Calculated properties

tetragonal AgAu7Ga2 (space group I4/mmm, No. 139); r2SCAN; elastic tensor component C11: 137 GPa; elastic tensor component C12: 114 GPa; elastic tensor component C13: 120 GPa; elastic tensor component C33: 120 GPa; elastic tensor component C44: 33.2 GPa; elastic tensor component C66: 10.7 GPa